MgBO2F [No. 36] by G0W0@r2SCAN, before the exciton -> calculated G0W0 band gap without excitonic effects 8.68 eV
rubidium fluoroborate [No. 62] by G0W0@r2SCAN, before the exciton -> calculated G0W0 band gap without excitonic effects 13.45 eV
Ba2SrSc2O6 [No. 139] by G0W0@r2SCAN, before the exciton -> calculated G0W0 band gap without excitonic effects 4.56 eV
Mg2ScNbO6 [No. 146] by G0W0@r2SCAN, before the exciton -> calculated G0W0 band gap without excitonic effects 6.33 eV